Si0.5Ge0.5(100)-(2×1), with one F on each dimer atom, etch step F2(g) → F (on a further Ge) + F (on its neighbour Ge and a further Ge), with the surface's Ge-Ge parted (the first reaction of F2 near the Si-Ge back bond of (*Ge)(*Si)SiF2; once the site has reacted with 1 F2), at a site where one Si atom starts bonded to F at 1.59, F at 1.59, Si at 2.34, Ge at 2.38 Å, 1.22 nm² cell by RPBE//r2SCAN+rVV10 (remark: not checked against measurements; one random arrangement of the alloy) => adsorption energy before reaction (negative if bound) 0.19 eV, reaction energy (from the separated reactants to the product) -3.85 eV
amorphous SiO2 with 4.1 OH per nm², tetrakis(dimethylamido)hafnium adsorbed on a full inhibitor layer of dichlorodimethylsilane (bound by SiMe2Cl2 + H* → SiC2H6Cl* + HCl; 2.8 per nm²), less one molecule per cell,, 1.45 nm² cell by transition-state theory on HSE06-D3(BJ)//r2SCAN+rVV10 (remark: not checked against measurements; one patch of a glass that a learned potential made; the slab has a lower form; with estimated vibrations) => Arrhenius activation energy of molecular desorption (250 °C) 0.80 eV, log10 of the rate constant of molecular desorption in s⁻¹ (150 °C) 9.6, log10 of the rate constant of molecular desorption in s⁻¹ (250 °C) 11.4, log10 of the rate constant of molecular desorption in s⁻¹ (350 °C) 12.6
non-crystalline Ta2O5 with 4.7 surface OH groups per square nanometer, reaction O-H* + MoF6 → O-MoF5* + HF, 1.27 nm² cell, gas at 10 Pa by transition-state theory on optB88-vdW//r2SCAN+rVV10 (remark: not checked against measurements; one patch of a glass that a learned potential made; other bonds change too; the slab has a lower form) => Arrhenius activation energy of desorption of the gaseous product (250 °C) 0.41 eV, log10 of the rate constant of desorption of the gaseous product in s⁻¹ (250 °C) 11.6
an isolated pair of neutral O and Ar atoms, lowest electronic state found, the interaction energy over the bare nuclei's repulsion by scalar-relativistic r2SCAN (remark: not checked against measurements) => screening function (0.35 Å apart) 0.162, screening function (0.4 Å apart) 0.134, screening function (0.45 Å apart) 0.113, screening function (0.5 Å apart) 0.0965, screening function (0.6 Å apart) 0.0678, screening function (0.7 Å apart) 0.0445
amorphous phase of In-Ga-Zn-O with 1:2:1 cation stoichiometry, Ga atom (neighbours O at 1.94, 1.94, 2.00 and 2.09 Å; nearest metal Zn at 2.90 Å; 1.97 Å from the defect) with the most spin in its sphere at an O vacancy holding two H (charge +1; as H2; the missing O was bonded to 1 In, 1 Ga and 1 Zn; nearest metals Ga at 2.0 Å, Zn at 2.0 Å, In at 2.9 Å, Ga at 3.1 Å and Ga at 3.2 Å) by r2SCAN meta-GGA (remark: not checked against measurements; a learned potential made the glass; this method's Ga and In couplings were 30 to 70% too small in two measured radicals; the isotropic part lacks core polarization; this form is never the stable one in HSE06) => isotropic ⁶⁹Ga hyperfine coupling 2036 MHz, principal ⁶⁹Ga hyperfine value (smallest in size) 1967 MHz, principal ⁶⁹Ga hyperfine value (middle in size) 1968 MHz, principal ⁶⁹Ga hyperfine value (largest in size) 2175 MHz
bare (001) surface of C54-TiSi2, surface Ti atom (bonded to 8 Si, and to C of the adsorbate; 0.1 Å above the adsorbate-free surface's top heavy atom) beside intact adsorbed HfCp(NMe2)3, coverage 0.64 per nm² by RPBE ΔSCF on r2SCAN+rVV10 geometries (remark: its lab check passed, but had no case like this; the thin slab distorts; the surface is metastable, as it has a lower form; partly dissociated, with a bond stretched by over 18%; its calibration, in a metal, may not carry over) => core-level Ti 2p3/2 binding energy (from the Fermi level, calibrated to one measured line) 453.96 eV
the gas-phase addition Nb((CH3)3CN)(N(CH3)2)3 + SiH4 → Nb((CH3)3CNH)(N(CH3)2)3(SiH3) by ωB97M-V//ωB97X-D3(BJ) (remark: not checked against measurements) => activation enthalpy at 298 K (from separated reactants, singlet path) 132.3 kJ/mol
PF2* → PF* + F* step on ruthenium/silicon-terminated CsCl-type RuSi(110) by r2SCAN+rVV10//rev-vdW-DF2 (remark: not checked against measurements) => reaction energy (each species adsorbed separately) 0.22 eV
NH2/H-terminated Si(100)-(2×1) (one of each per dimer, all NH2 on one side of the row), etch step (*Si)2(*SiH)Si(NH2) + H2O(g) + H2O(g) → (*Si)2(*SiH)Si(OH) + H2O(g) + NH3(g) (H2O replacing NH2, with a second H2O as the proton's relay), 1.18 nm² cell by r2SCAN+rVV10 (remark: its k-points omit Γ, so the gap may be too wide) => theoretical gap of the thin slab with its surface states (before the step) 1.52 eV, theoretical gap of the thin slab with its surface states (after the step, with any gaseous product gone) 1.55 eV
NH2/NH-terminated β-Si3N4(0001) with 6.0 NH2 nm⁻² and 6.0 NH nm⁻², F atom (bonded to N of the surface) of reacted F2 (split into FH2N (with NH2 from the slab, with no bond to the surface) and F (on Si)), coverage 0.67 per nm² by HSE06 ΔSCF on r2SCAN+rVV10 geometries (remark: its lab check passed, but had no case like this; other products may be lower; less sure, as electrons probably drifted into a level that the hole pulls down) => core-level F 1s binding energy (from the vacuum level of the adsorbate-free surface, calibrated to one measured line) 690.49 eV
HfF3⁺ formation from gas-phase HfF3Cl (e⁻ + HfF3Cl → HfF3⁺ + Cl + 2e⁻) by ωB97M-V//ωB97X-D3(BJ) (remark: not checked against measurements) => thermochemical threshold energy at 0 K 13.33 eV
LuNiGa4 [Cmcm], r2SCAN structure, axes a < c < b by LAK => product ρλ of resistivity and mean free path (constant mean free path, along a) 11.5 ×10⁻¹⁶ Ω m², product ρλ of resistivity and mean free path (constant mean free path, along b) 28.0 ×10⁻¹⁶ Ω m², product ρλ of resistivity and mean free path (constant mean free path, along c) 14.4 ×10⁻¹⁶ Ω m², product ρλ of resistivity and mean free path (constant mean free path, from the conductivity's mean over directions) 15.6 ×10⁻¹⁶ Ω m²
polar o-ZrO2 co-doped with cation-site Sc (3.12%) and anion-site F (1.56%), stress-free, one quasi-random Zr31ScO63F cell by HSE06 hybrid DFT (remark: not checked against measurements) => Hill bulk modulus 207 GPa, Hill shear modulus 108 GPa
pair of neutral Rh and Cs atoms in vacuum, lowest electronic state found, head-on collision, by centre-of-mass energy by scalar-relativistic ωB97M-V (remark: not checked against measurements) => distance of closest approach (at 1 eV) 1.912 Å, distance of closest approach (at 3 eV) 1.832 Å, distance of closest approach (at 10 eV) 1.671 Å, distance of closest approach (at 30 eV) 1.470 Å, distance of closest approach (at 100 eV) 1.217 Å, distance of closest approach (at 300 eV) 0.981 Å
reaction Ni(EtCp)2(g) + Si2H6(g) → NiSi2(s) + 2 cyclo[C(CCH2)CHCHCHCH](g) + 6 H2(g) by ωB97M(2) with measured sublimation enthalpies and rev-vdW-DF2's formation energy of the solid (remark: the same calculation in ωB97M-V missed its lab check) => reaction enthalpy at 298 K 4.57 eV
gas-phase dissociation Ru(allyl)Cl(CO)3⁻ (rearranged) → Ru(allyl)(CO)3⁻ + Cl by ωB97M-V//ωB97X-D3(BJ) (remark: not checked against measurements) => dissociation energy at 0 K 2.68 eV